{"compound": "Pt2PdSe6", "space_group": "P-31m, #162", "system": "two-dimensional (2D) nanosheet, number of layers: 2", "method": "MS0", "E_vac − E_VBM [eV]": 5.11}